| Compound | Symmetry | Case | Functional | Remark | ⁷⁵As nuclear quadrupole coupling constant [MHz] |
|---|---|---|---|---|---|
| zincblende gallium monoarsenide | #216 | Cr at the Ga position (Cr_{Ga}), charge 0, spin 3/2, about C3v symmetry, nucleus: As with 4 Ga at 2.45 to 2.46 Å, 6.18 Å from the atom with the most spin, mean of 6 alike | DD-PBE0 on HSE06 geometries | rough, as it's sensitive to the k-mesh | -9.74 |